Simulation summary

formula  space group  case  method  remark  result
Nb  Im-3m  K migration by the vacancy mechanism, on Nb's site, paired with a vacancy of Nb  r2SCAN  -  Bader charge of K in the lowest-energy configuration 0.50 e; magnetic moment of K in the lowest-energy state 0 μB; defect-induced volume change upon relaxation, lowest-energy state 3.0 Å³; closest K-Nb contact in the lowest-energy structure 2.96 Å
an extra K atom in amorphous TeO2  -  charge +1, mean over cells  r2SCAN  a learned potential made the glass  Bader charge of K at the migration saddle point 0.83 e; M_tot at the migration TS 0.0 μB; nearest-neighbour distance of K at the migration saddle point 2.47 Å; elastic strain energy of the glass network at the migration transition state 1.79 eV
K atom occupying an Ti site in amorphous TiB2  -  mean over sites  r2SCAN  a learned potential made the glass  net Bader charge of K 0.56 e; Bader volume of K 13.1 Å³; μ(K) 0 μB; shortest K–X distance (X = any atom) 2.47 Å
IrAl  Pm-3m  K migration by the vacancy mechanism, on Ir's site, paired with a vacancy of Ir  r2SCAN  -  Bader charge of K in the lowest-energy configuration 0.42 e; magnetic moment of K in the lowest-energy state 0 μB; defect-induced volume change upon relaxation, lowest-energy state 6.4 Å³; closest K-Al contact in the lowest-energy structure 2.66 Å; closest K-Ir contact in the lowest-energy structure 2.96 Å
titanium monosilicide  Pnma  K diffusion by exchange with a vacancy, on Si's site, paired with a vacancy of Si, axes b < c < a  r2SCAN  -  Bader atomic charge of potassium in the transition-state configuration 0.40 e; m_K at the TS 0 μB; relaxation volume ΔV_rel at the transition state 11.5 Å³; shortest K-Ti interatomic distance at the saddle point 2.36 Å; shortest K-Si interatomic distance at the saddle point 2.91 Å
an extra K atom in amorphous W2C  -  relaxed from the largest voids, mean over sites  r2SCAN  a learned potential made the glass  Bader charge of K at the saddle point of the lowest-barrier hop 0.51 e; K Bader volume in the transition state for the lowest-barrier migration hop 12.6 Å³; local magnetic moment of K at the transition state of the lowest-barrier jump 0 μB; closest-atom distance from K at the transition state of the lowest-barrier diffusion hop 2.38 Å
K interstitial in a-HfSiO4  -  charge +1, mean over cells  r2SCAN  a learned potential made the glass  Q_Bader(K) at the initial minimum of the migration path 0.91 e; total magnetic moment in the initial state of migration 0.0 μB; NN distance of K (initial state, IS, of the migration path) 2.73 Å; host strain energy at the start of the migration path 0.22 eV